Computed values

With r2SCAN, we obtain for CsCuF4 (P4/nmm, no. 129) a formation energy from the elements of -2.21 eV atom⁻¹. With r2SCAN, we obtain for U2PN5 (Cmc21, no. 36) a formation energy from the elements of -1.22 eV atom⁻¹. With r²SCAN+D4, we obtain for Hg3Se2F2 (I213) a formation energy from the elements of -0.91 eV atom⁻¹. With r²SCAN+U, we obtain for Ca2NiUO6 (R3, no. 146) a formation energy from the elements of -2.99 eV atom⁻¹. With r2SCAN, we obtain for GdZrIr4 (F-43m, no. 216) a formation energy from the elements of -0.75 eV atom⁻¹. Calculations on NaSr2GdTe4 (Cmmm, no. 65) with r2SCAN yield a formation energy from the elements of -1.78 eV atom⁻¹. In experiments on PdTe (P63/mmc), the formation enthalpy is -37.7 kJ/mol (kotulskite, 298.15 K). With r²SCAN+rVV10, we obtain for kotulskite (palladium monotelluride) a formation energy from the elements of -0.36 eV atom⁻¹. With r²SCAN+U, we obtain for Tl3FeF5 (Cmcm, no. 63) a formation energy from the elements of -2.05 eV atom⁻¹. With r2SCAN, we obtain for Yb2Al3Sn3 (Cmmm, no. 65) a formation energy from the elements of -0.35 eV atom⁻¹. Calculations on LaPtAs (P63/mmc, no. 194) with r²SCAN+rVV10 yield a formation energy from the elements of -1.47 eV atom⁻¹. Calculations on K2PdSb2 (Cmcm) with r²SCAN+rVV10 yield a formation energy from the elements of -0.44 eV atom⁻¹. Calculations on Ta4MnFeB4 (P4/mnc, no. 128) with r2SCAN yield a formation energy from the elements of -0.71 eV atom⁻¹.